Relaxed structures from a DFT study of La on Al's site in Al2O3 (R-3c)

They can include metastable forms and reference structures, such as a clean host or a free molecule. Learned potentials proposed many of the starting structures, and made any amorphous part.

A periodic cell (Al75LaO114), relaxed in HSE06:
190
Lattice="4.7596 10.9917 -4.3321 7.1393 -9.6178 -4.3321 -11.8989 -1.374 -4.3321" pbc="T T T"
Al -0.005 0.002 -11.069
Al -0.008 -2.737 -10.584
Al -2.383 1.36 -10.584
Al 2.38 1.363 -10.586
O -3.109 -5.387 -9.752
O -0.914 -4.139 -9.776
O -3.096 -2.864 -9.752
O 1.649 -2.853 -9.755
O -0.729 -1.251 -9.752
O 4.04 -1.25 -9.75
O -3.31 -0.008 -9.752
O 1.463 -0.001 -9.752
O 6.237 0.004 -9.771
O -0.716 1.276 -9.776
O -3.112 2.853 -9.755
O -0.933 4.113 -9.752
O 4.038 1.263 -9.748
O 1.653 2.828 -9.738
O -3.137 5.361 -9.745
Al -4.758 -5.505 -8.909
Al 0.002 -5.488 -8.912
Al 2.389 -1.369 -8.909
Al 7.139 -1.374 -8.905
Al -0.006 2.744 -8.912
Al 4.759 2.745 -8.898
Al -4.766 2.752 -8.909
Al -2.443 6.849 -8.908
Al -2.378 -1.374 -8.831
Al -4.759 -8.25 -8.42
Al -2.371 -4.123 -8.434
Al 2.395 -4.117 -8.432
Al -4.763 -0.006 -8.434
Al -0.002 0.007 -8.434
Al 4.766 0.002 -8.42
Al 9.52 0 -8.416
Al -2.39 4.131 -8.432
Al 2.372 4.071 -8.421
Al -4.771 8.257 -8.415
O -1.563 -2.68 -7.651
O -3.917 -1.427 -7.651
O -1.655 -0.015 -7.651
O -3.837 -9.623 -7.589
O -6.412 -8.366 -7.592
O -1.662 -8.356 -7.574
O -4.035 -6.776 -7.58
O 0.717 -6.752 -7.572
O -6.225 -5.519 -7.597
O -1.463 -5.499 -7.573
O 3.309 -5.479 -7.568
O -4.049 -4.271 -7.607
O 0.751 -4.256 -7.595
O 5.504 -4.227 -7.584
O -6.439 -2.644 -7.595
O 3.134 -2.633 -7.597
O 7.879 -2.63 -7.587
O 0.966 -1.373 -7.607
O 5.693 -1.371 -7.592
O 10.442 -1.372 -7.594
O -6.409 -0.105 -7.573
O 3.128 -0.108 -7.58
O 7.872 -0.112 -7.594
O -4.052 1.521 -7.607
O 0.736 1.481 -7.573
O 5.495 1.487 -7.589
O 10.248 1.483 -7.594
O 3.309 2.737 -7.574
O 8.063 2.737 -7.587
O -6.228 2.761 -7.58
O -1.447 2.777 -7.595
O -4.044 4.029 -7.597
O 0.731 3.995 -7.572
O 5.485 4.009 -7.574
O -6.417 5.615 -7.592
O -1.667 5.604 -7.568
O 3.106 5.588 -7.576
O -3.849 6.879 -7.584
O -6.419 8.137 -7.587
O -1.668 8.13 -7.574
O -4.028 9.734 -7.574
O 0.912 6.828 -7.522
Al -4.815 -2.804 -6.791
Al 0.078 -2.77 -6.791
Al -2.398 1.451 -6.791
Al -7.142 -6.885 -6.744
Al -2.392 -6.878 -6.734
Al 2.367 -6.841 -6.719
Al 4.776 -2.744 -6.744
Al 9.525 -2.744 -6.737
Al -7.138 1.39 -6.734
Al 2.395 1.366 -6.734
Al 7.142 1.367 -6.737
Al -4.77 5.506 -6.744
Al -0.017 5.469 -6.719
Al 4.76 5.49 -6.73
Al -2.383 9.621 -6.73
Al -4.781 -5.507 -6.255
Al -0.011 -5.498 -6.26
Al 4.769 -5.502 -6.257
Al -7.133 -1.363 -6.26
Al 2.402 -1.388 -6.255
Al 7.155 -1.371 -6.252
Al 0.009 2.738 -6.26
Al -9.526 2.754 -6.254
Al -4.756 2.773 -6.255
Al 4.771 2.752 -6.254
Al -2.378 6.88 -6.257
Al 7.131 6.865 -6.257
Al 2.38 -9.587 -6.241
Al 2.355 6.853 -6.241
La -2.378 -1.374 -5.707
O 4.035 -9.734 -5.435
O 6.407 -8.15 -5.439
O 1.643 -8.13 -5.395
O -0.924 -6.875 -5.407
O 3.839 -6.867 -5.407
O -3.123 -5.691 -5.403
O 1.644 -5.624 -5.409
O 6.419 -5.62 -5.418
O -5.628 -4.067 -5.442
O -0.736 -3.988 -5.424
O 4.067 -4.024 -5.413
O -3.525 -3.156 -5.395
O 1.578 -2.842 -5.442
O -8.07 -2.733 -5.409
O 6.226 -2.749 -5.423
O -10.24 -1.479 -5.395
O -5.463 -1.489 -5.424
O -0.262 -1.477 -5.395
O 4.045 -1.492 -5.42
O -7.869 0.116 -5.407
O 1.732 0.139 -5.403
O 6.394 0.114 -5.443
O -3.348 0.51 -5.395
O -10.442 1.368 -5.416
O -5.744 1.429 -5.403
O -0.936 1.355 -5.424
O 3.865 1.39 -5.406
O 1.658 2.636 -5.407
O 6.41 2.639 -5.42
O -7.894 2.651 -5.406
O -3.086 2.786 -5.442
O -5.488 4.248 -5.42
O -0.71 4.234 -5.409
O 4.028 4.238 -5.416
O -3.306 5.532 -5.413
O 1.462 5.486 -5.395
O 6.204 5.496 -5.418
O -0.73 6.756 -5.407
O 4.019 6.771 -5.439
O 1.654 8.36 -5.435
O 6.415 8.354 -5.407
O 3.834 9.617 -5.435
Al 4.762 -8.243 -4.573
Al 2.431 -4.168 -4.576
Al -9.52 0.003 -4.566
Al 4.767 -0.005 -4.58
Al 2.385 4.122 -4.566
Al -2.364 4.188 -4.576
Al 4.761 8.242 -4.573
Al -2.38 -4.253 -4.539
Al -4.871 0.066 -4.539
Al 0.115 0.064 -4.539
Al 2.376 -6.888 -4.083
Al -4.818 -2.84 -4.093
Al 0.111 -2.754 -4.093
Al 4.759 -2.763 -4.1
Al -7.177 1.407 -4.089
Al 2.43 1.391 -4.089
Al -2.428 1.471 -4.093
Al 0.02 5.5 -4.083
Al 4.756 5.499 -4.088
O -1.657 -2.819 -3.353
O -3.991 -1.277 -3.353
O -1.488 -0.027 -3.353
O 3.108 -5.4 -3.252
O 3.106 5.388 -3.257
O 0.934 -4.138 -3.242
O 3.121 -2.873 -3.236
O 0.772 -1.252 -3.19
O -6.231 0.013 -3.244
O 3.316 0.008 -3.24
O -4.059 1.293 -3.19
O 0.749 1.268 -3.244
O -1.642 2.876 -3.242
O 3.116 2.87 -3.242
O 0.927 4.118 -3.242
Al -2.378 -1.374 -2.394
Al 2.414 -1.377 -2.387
Al 0.007 2.75 -2.398
Al 0.029 -0.015 -1.909

A periodic cell (Al75LaO114), relaxed in HSE06:
190
Lattice="4.7596 10.9917 -4.3321 7.1393 -9.6178 -4.3321 -11.8989 -1.374 -4.3321" pbc="T T T"
Al -0.003 0.001 -11.07
Al -0.006 -2.739 -10.585
Al -2.381 1.359 -10.585
Al 2.382 1.362 -10.587
O -3.107 -5.389 -9.753
O -0.912 -4.14 -9.776
O -3.094 -2.866 -9.753
O 1.652 -2.854 -9.756
O -0.727 -1.252 -9.753
O 4.042 -1.252 -9.751
O -3.308 -0.009 -9.753
O 1.465 -0.002 -9.753
O 6.239 0.003 -9.772
O -0.714 1.275 -9.777
O -3.109 2.852 -9.756
O -0.93 4.112 -9.753
O 4.04 1.262 -9.749
O 1.656 2.827 -9.739
O -3.134 5.36 -9.746
Al -4.755 -5.507 -8.91
Al 0.004 -5.49 -8.913
Al 2.391 -1.37 -8.91
Al 7.142 -1.375 -8.906
Al -0.003 2.743 -8.913
Al 4.762 2.743 -8.899
Al -4.764 2.75 -8.91
Al -2.441 6.848 -8.909
Al -2.376 -1.376 -8.832
Al -4.756 -8.251 -8.421
Al -2.369 -4.125 -8.435
Al 2.398 -4.118 -8.433
Al -4.76 -0.008 -8.435
Al 0.001 0.005 -8.435
Al 4.769 0.001 -8.421
Al 9.523 -0.002 -8.417
Al -2.388 4.13 -8.433
Al 2.374 4.07 -8.422
Al -4.769 8.256 -8.416
O -1.561 -2.681 -7.651
O -3.914 -1.429 -7.652
O -1.653 -0.017 -7.651
O -3.835 -9.625 -7.59
O -6.409 -8.368 -7.593
O -1.659 -8.357 -7.575
O -4.033 -6.777 -7.581
O 0.72 -6.753 -7.573
O -6.223 -5.52 -7.598
O -1.46 -5.501 -7.574
O 3.312 -5.481 -7.569
O -4.047 -4.272 -7.608
O 0.754 -4.257 -7.596
O 5.507 -4.229 -7.585
O -6.437 -2.645 -7.596
O 3.136 -2.635 -7.598
O 7.881 -2.632 -7.588
O 0.968 -1.374 -7.608
O 5.696 -1.373 -7.593
O 10.444 -1.373 -7.595
O -6.406 -0.106 -7.574
O 3.13 -0.11 -7.581
O 7.874 -0.114 -7.595
O -4.049 1.52 -7.608
O 0.739 1.48 -7.574
O 5.497 1.485 -7.59
O 10.25 1.482 -7.595
O 3.312 2.736 -7.575
O 8.066 2.735 -7.588
O -6.225 2.76 -7.581
O -1.445 2.776 -7.596
O -4.042 4.028 -7.598
O 0.733 3.994 -7.573
O 5.488 4.007 -7.575
O -6.415 5.613 -7.593
O -1.665 5.603 -7.569
O 3.108 5.586 -7.577
O -3.847 6.878 -7.585
O -6.417 8.136 -7.588
O -1.666 8.129 -7.575
O -4.026 9.732 -7.575
O 0.914 6.827 -7.523
Al -4.813 -2.805 -6.792
Al 0.08 -2.771 -6.792
Al -2.396 1.449 -6.792
Al -7.139 -6.887 -6.744
Al -2.39 -6.88 -6.735
Al 2.369 -6.842 -6.72
Al 4.778 -2.745 -6.744
Al 9.528 -2.745 -6.738
Al -7.136 1.388 -6.735
Al 2.397 1.364 -6.735
Al 7.144 1.366 -6.738
Al -4.767 5.505 -6.744
Al -0.015 5.467 -6.72
Al 4.763 5.489 -6.731
Al -2.381 9.62 -6.731
Al -4.778 -5.508 -6.256
Al -0.009 -5.499 -6.261
Al 4.772 -5.503 -6.258
Al -7.131 -1.364 -6.261
Al 2.404 -1.39 -6.256
Al 7.157 -1.373 -6.253
Al 0.012 2.736 -6.261
Al -9.524 2.753 -6.255
Al -4.754 2.771 -6.256
Al 4.773 2.75 -6.255
Al -2.375 6.878 -6.258
Al 7.134 6.864 -6.258
Al 2.382 -9.588 -6.242
Al 2.357 6.852 -6.242
La -2.376 -1.376 -5.708
O 4.038 -9.735 -5.436
O 6.409 -8.152 -5.44
O 1.645 -8.131 -5.396
O -0.921 -6.876 -5.407
O 3.841 -6.868 -5.408
O -3.12 -5.692 -5.404
O 1.646 -5.625 -5.41
O 6.421 -5.622 -5.419
O -5.625 -4.068 -5.443
O -0.734 -3.99 -5.425
O 4.069 -4.026 -5.414
O -3.523 -3.157 -5.396
O 1.581 -2.843 -5.442
O 6.228 -2.75 -5.424
O -8.067 -2.734 -5.41
O -10.237 -1.48 -5.396
O -5.461 -1.491 -5.425
O -0.259 -1.478 -5.396
O 4.048 -1.493 -5.421
O -7.867 0.115 -5.408
O 1.734 0.138 -5.404
O 6.397 0.113 -5.444
O -3.346 0.509 -5.396
O -10.439 1.367 -5.417
O -5.742 1.427 -5.404
O -0.933 1.354 -5.425
O 3.867 1.388 -5.407
O -7.892 2.649 -5.407
O 1.66 2.634 -5.407
O 6.413 2.638 -5.421
O -3.083 2.785 -5.443
O -5.486 4.247 -5.421
O -0.707 4.233 -5.409
O 4.031 4.236 -5.417
O -3.303 5.531 -5.414
O 1.464 5.485 -5.396
O 6.207 5.495 -5.419
O -0.728 6.755 -5.408
O 4.022 6.77 -5.44
O 1.657 8.359 -5.436
O 6.417 8.352 -5.408
O 3.836 9.615 -5.436
Al 4.764 -8.245 -4.574
Al 2.434 -4.169 -4.577
Al -9.517 0.001 -4.567
Al 4.77 -0.006 -4.581
Al 2.387 4.12 -4.567
Al -2.362 4.186 -4.577
Al 4.763 8.241 -4.574
Al -2.377 -4.254 -4.54
Al -4.869 0.065 -4.54
Al 0.118 0.063 -4.54
Al 2.378 -6.889 -4.084
Al -4.815 -2.841 -4.094
Al 0.113 -2.755 -4.094
Al 4.761 -2.765 -4.101
Al -7.175 1.406 -4.09
Al 2.432 1.389 -4.09
Al -2.426 1.47 -4.094
Al 0.022 5.499 -4.084
Al 4.758 5.498 -4.089
O -1.654 -2.82 -3.354
O -3.988 -1.278 -3.354
O -1.486 -0.028 -3.354
O 3.111 -5.402 -3.253
O 3.108 5.386 -3.257
O 0.936 -4.139 -3.243
O 3.124 -2.875 -3.237
O 0.774 -1.254 -3.191
O -6.228 0.012 -3.245
O 3.318 0.006 -3.241
O -4.057 1.292 -3.191
O 0.752 1.267 -3.245
O -1.639 2.875 -3.243
O 3.119 2.868 -3.243
O 0.929 4.117 -3.243
Al -2.376 -1.376 -2.395
Al 2.416 -1.378 -2.388
Al 0.009 2.748 -2.399
Al 0.031 -0.016 -1.91
